[MACE-MPA-0+D3(BJ) (machine-learned potential)] ordered WS1.25Te0.75 (Cm, No. 8), -3.6% biaxial strain parallel to (100), zero out-of-plane strain: energy relative to the unstrained cell = 37.40 meV/atom, mean in-plane stress, positive in tension = -8.765 GPa
[MACE-MPA-0 (machine-learned potential)] cubic BaTiO3 (Pm-3m, No. 221), +1.6% biaxial strain parallel to (001), zero out-of-plane strain: energy relative to the unstrained cell = 7.913 meV/atom, mean in-plane stress, positive in tension = 5.774 GPa
[RPBE] ordered Sc0.75Al0.25N (Cmmm, No. 65), +1.6% biaxial strain parallel to (001), zero out-of-plane strain: energy relative to the unstrained cell = 8.443 meV/atom, mean in-plane stress, positive in tension = 7.319 GPa
[PBEsol] K2AgVSe4 (Fddd, No. 70), (001) in-plane biaxial strain of -2%: energy relative to the unstrained cell = 4.021 meV/atom, mean in-plane stress, positive in tension = -1.170 GPa
[PET-OMAD-S (machine-learned potential)] HgZnS2 (P2), +2.4% uniaxial strain along [001], other dimensions held: energy relative to the unstrained cell = 3.766 meV/atom, uniaxial stress, positive in tension = 2.503 GPa
[r2SCAN+rVV10] PAsO4 (Pnma), -1.6% biaxial strain in the (001) plane: energy relative to the unstrained cell = 2.444 meV/atom, mean in-plane stress, positive in tension = -2.004 GPa
[PET-OMat-S (machine-learned potential)] Na2GeO3 (Cmc21), +1.5% biaxial strain in the (001) plane: energy relative to the unstrained cell = 2.192 meV/atom, mean in-plane stress, positive in tension = 1.590 GPa
[MACE-MPA-0 (machine-learned potential)] Al3SbAs2 (P3m1, No. 156), (0001) in-plane biaxial strain of -4.5%: energy relative to the unstrained cell = 44.24 meV/atom, mean in-plane stress, positive in tension = -6.454 GPa
[rigid-ion Morse (force field)] BaCaTi2O6 (P4/mmm), +0.8% uniaxial strain along [110]: energy relative to the unstrained cell = 0.611 meV/atom, uniaxial stress, positive in tension = 2.012 GPa
[SevenNet-0 (machine-learned potential)] Fe4N (Pm-3m, No. 221), [001] axis strained uniaxially by +0.5%: energy relative to the unstrained cell = 0.298 meV/atom, uniaxial stress, positive in tension = 1.910 GPa
[PBE] YSc2InN4 (R3m, No. 160), +1.5% biaxial strain parallel to (0001), zero out-of-plane strain: energy relative to the unstrained cell = 7.698 meV/atom, mean in-plane stress, positive in tension = 6.349 GPa
[r2SCAN] Au4PbSnP4 (Amm2, No. 38), (001) in-plane biaxial strain of -0.75%: energy relative to the unstrained cell = 1.350 meV/atom, mean in-plane stress, positive in tension = -1.437 GPa